gaseous Fe(tfac)3, tfac: trifluoroacetylacetonato
functional: r²SCAN-D4//PBE0-D3(BJ)
remark: a ground state's spin is unsure
energy of the doublet relative to the sextet: 12.5 kJ/mol
energy of the quartet relative to the sextet: 55.6 kJ/mol